Simulation summary

harmonic transition-state theory on RPBE//rev-vdW-DF2 predicts that the reaction IrF6* → IrF5* + F* on Si-terminated IrSi(011) (axes b < a < c) precovered with 7.6 Si per nm² (1.57 nm² cell) (remark: the surface itself rearranges; an adsorbed state may be short-lived; it may split as it lands; may be too fast, as any rise to the separated fragments isn't counted; further bonds break past the saddle) has a log10 of the forward rate constant in s⁻¹ at 200 °C of 12.2, a log10 of the forward rate constant in s⁻¹ at 300 °C of 12.3 and a log10 of the forward rate constant in s⁻¹ at 400 °C of 12.5.